First-principles data

* w-AlN, Os at the Al position (Os_Al), M_tot = 2 μ_B at q = +3, M_tot = 1 μ_B at q = +2: DD-r2SCAN (remark: such barriers missed their lab check, and real ones can be far lower) classical capture barrier from the configuration-coordinate curves (hole capture at charge +2) 0.02 eV, Marcus capture barrier (hole capture at charge +2) 0.02 eV
* monoclinic HfO2 [P21/c], Nb on Hf's site next to interstitial H, net spin 0 μB at charge 0 and 1 μB at charge -1: r2SCAN (remark: from an extrapolated curve; such barriers missed their lab check, and real ones can be far lower) classical capture barrier from the configuration-coordinate curves (electron capture at charge 0) 0.01 eV
* B3 AlAs, vacant Al site (Va_Al), M_tot = 3 μ_B at q = 0, M_tot = 2 μ_B at q = -1: HISS (remark: the spin is unsure; the carrier changes its orbital on the way; from an extrapolated curve; such barriers missed their lab check, and real ones can be far lower) classical capture barrier from the configuration-coordinate curves (electron capture at charge 0) 0.72 eV, classical capture barrier from the configuration-coordinate curves (hole capture at charge -1) 0.60 eV
* β-Si3N4 [P63/m], Al on Si's site next to interstitial H, net spin 1 μB at charge -1 and 0 μB at charge -2: HISS (remark: one charge is never the lowest (negative U); it has rearranged away from the named sites; the pair isn't bound at some charges; one vibration describes it poorly; such barriers missed their lab check, and real ones can be far lower) classical capture barrier from the configuration-coordinate curves (electron capture at charge -1) 0.83 eV, Marcus capture barrier (electron capture at charge -1) 0.07 eV, classical capture barrier from the configuration-coordinate curves (hole capture at charge -2) 0.96 eV, Marcus capture barrier (hole capture at charge -2) 0.36 eV
* ZnGaInO4 [P2/m], Sn–N complex (Sn_In–N_O), ordered cation arrangement, In site coordinated by 6 O (mean bond 2.19 Å), O site coordinated by 1 Ga + 3 In (mean bond 2.15 Å), magnetization 1 μB in the +3 charge state and 2 μB in the +2 charge state, metastable geometry in the +2 charge state: DD-r2SCAN (remark: it has rearranged away from the named sites; one charge is never the lowest (negative U); the pair isn't bound at some charges; one vibration describes it poorly; such barriers missed their lab check, and real ones can be far lower) classical capture barrier from the configuration-coordinate curves (hole capture at charge +2) 1.26 eV
* diamond cubic Si [Fd-3m], Zn–Sn complex (Zn_Si–Sn_Si), M_tot = 1 μ_B at q = -1, M_tot = 0 μ_B at q = -2: HISS (remark: such barriers missed their lab check, and real ones can be far lower) classical capture barrier from the configuration-coordinate curves (electron capture at charge -1) 0.03 eV, Marcus capture barrier (electron capture at charge -1) 0.03 eV, Marcus capture barrier (hole capture at charge -2) 1.42 eV
* monoclinic ZrO2 [P21/c], Cu at the Zr position (Cu_Zr), M_tot = 1 μ_B at q = 0, M_tot = 0 μ_B at q = -1: HISS (remark: the spin is unsure; a lower electronic state was found; such barriers missed their lab check, and real ones can be far lower) classical capture barrier from the configuration-coordinate curves (electron capture at charge 0) 1.71 eV, Marcus capture barrier (electron capture at charge 0) 1.43 eV
* ZrHfO4 [Pc], vacancy–Sc complex (Va_O–Sc_Hf), O site, CN = 2 Hf + 2 Zr, ⟨d⟩ = 2.19 Å, M = 1 μB (q = -2) and 0 μB (q = -3), metastable geometry for q = -3: HSE06 (remark: the pair isn't bound at some charges; such barriers missed their lab check, and real ones can be far lower) classical capture barrier from the configuration-coordinate curves (electron capture at charge -2) 0.13 eV, Marcus capture barrier (electron capture at charge -2) 0.13 eV
* alpha-quartz SiO2 [P3221], Ge on Si's site next to Zr on Si's site, net spin 0 μB at charge 0 and 1 μB at charge -1: r2SCAN (remark: the same atoms are lower as another defect; the pair isn't bound at some charges; one vibration describes it poorly; from an extrapolated curve; such barriers missed their lab check, and real ones can be far lower) classical capture barrier from the configuration-coordinate curves (electron capture at charge 0) 0.48 eV, Marcus capture barrier (electron capture at charge 0) 0.36 eV, Marcus capture barrier (hole capture at charge -1) 0.74 eV
* 4H-SiC, H–Si complex (H_i–Si_C), hexagonal C site, spin moment 0 μB in charge state +1 and 1 μB in charge state 0, metastable in charge state +1: r2SCAN (remark: one charge is never the lowest (negative U); one vibration describes it poorly; such barriers missed their lab check, and real ones can be far lower) classical capture barrier from the configuration-coordinate curves (hole capture at charge 0) 0.57 eV
* zincblende BAs, H interstitial defect (H_i), spin magnetic moments of 1 and 0 μB in charge states 0 and -1, respectively, metastable in charge state -1: r2SCAN (remark: from an extrapolated curve; such barriers missed their lab check, and real ones can be far lower) classical capture barrier from the configuration-coordinate curves (hole capture at charge -1) 1.71 eV
* anatase TiO2, Fe at the Ti position (Fe_Ti), M_tot = 4 μ_B at q = 0, M_tot = 5 μ_B at q = -1: r2SCAN (remark: the carrier changes its orbital on the way; such barriers missed their lab check, and real ones can be far lower) classical capture barrier from the configuration-coordinate curves (electron capture at charge 0) 0.05 eV, Marcus capture barrier (electron capture at charge 0) 0.06 eV
* β-Ga2O3, K at the Ga position (K_Ga), gallium site having 6 oxygen neighbours, mean distance 2.00 Å, excess of spin-up over spin-down worth 1 μB at charge -1 and 0 μB at charge -2: HSE06 (remark: one charge is never the lowest (negative U); the carrier changes its orbital on the way; such barriers missed their lab check, and real ones can be far lower) classical capture barrier from the configuration-coordinate curves (electron capture at charge -1) 0.29 eV, Marcus capture barrier (electron capture at charge -1) 0.46 eV
* wurtzite GaN [P63mc], F–Be complex (F_N–Be_Ga), M_tot = 1 μ_B at q = 0, M_tot = 0 μ_B at q = -1: HSE06 (remark: one charge is never the lowest (negative U); such barriers missed their lab check, and real ones can be far lower) classical capture barrier from the configuration-coordinate curves (electron capture at charge 0) 0.07 eV, Marcus capture barrier (electron capture at charge 0) 0.07 eV, classical capture barrier from the configuration-coordinate curves (hole capture at charge -1) 0.80 eV, Marcus capture barrier (hole capture at charge -1) 0.63 eV
* 3C-GaP, Os at the Ga position (Os_Ga), M_tot = 0 μ_B at q = +1, M_tot = 1 μ_B at q = 0: HSE06 (remark: from an extrapolated curve; such barriers missed their lab check, and real ones can be far lower) classical capture barrier from the configuration-coordinate curves (electron capture at charge +1) 1.50 eV
* corundum (Al2O3), Ge at the Al position (Ge_Al), M_tot = 0 μ_B at q = +1, M_tot = 1 μ_B at q = 0: DD-r2SCAN (remark: one charge is never the lowest (negative U); from an extrapolated curve; such barriers missed their lab check, and real ones can be far lower) classical capture barrier from the configuration-coordinate curves (electron capture at charge +1) 0.07 eV